First-principles data

the mean of r²SCAN and BEEF-vdW predicts that O/Ag(111) at -4% strain has a O adsorption energy at 1/4 ML of -0.16 eV, a O adsorption energy from 1/4 to 1/2 ML of 0.83 eV, a O adsorption energy from 1/2 to 1 ML of 1.76 eV, a change in work function at 1/4 ML of 1.65 eV, a upright O vibration at 1/4 ML of 398 cm⁻¹ and an energy of swapping the top two layers under oxygen of 0.00 eV/atom.
HSE06 gives As hopping along Si¹⁺-Si¹⁺-O at a Si(110)/SiO2 interface, model A (entry 29: Si-Si 2.38 Å, Si-O-Si 143°) at -1.2% strain a formation energy relative to the atom in crystalline Si of 2.79 eV, an energy change in the hop of 0.780 eV and a migration barrier of 1.22 eV.
r2SCAN predicts that a Σ13(510) grain boundary in W with Cl in hole 1 has an excess volume of 0.782 Å and a specific resistance of 1.821 fΩ m².
HSE06 gives the B atom diffusing along Si(0)–Si(II)–O at the model B (001) Si–SiO2 interface (entry 34, 2.34 Å Si–Si bond, 145° Si–O–Si angle) a formation energy relative to the atom in crystalline Si of 1.52 eV, an energy change in the hop of 0.470 eV and a migration barrier of 1.07 eV.
r²SCAN (our DFT code, on VASP's structure) predicts that P for Si in the film (site 13, with 6 Ti and 1 Si as neighbours) at a contact of amorphous Ti0.50Si0.50 on Si, sample 8 has a segregation energy from the bulk of -1.40 eV and a shift of the electron barrier of -0.01 eV.
r²SCAN (VASP, on a learned potential's structure, cutoff ev: 450, mesh ang: 32, semicore: True) predicts that a (10-15) grain boundary in Ru with O in hole 1 has a segregation energy per defect of -2.29 eV.
ωB97M-V (PySCF) gives the reaction of two HF with F(HO)2Si-OSiH3 a reaction energy of -0.127 eV.
HSE06 + spin-orbit coupling predicts that the phosphorus dopant replacing germanium at site 3 of atomic plane 2 (coordinated by 2 Ge and 2 Si) at the interface between Si0.5Ge0.5 and amorphous Ti0.50(Si,Ge)0.50, sample 9 has a segregation energy from the bulk of -0.49 eV and a shift of the electron barrier of -0.140 eV.